Computed values

- CaSbS2I (space group C2/m, #12): r2SCAN+rVV10 bulk modulus B0 33 GPa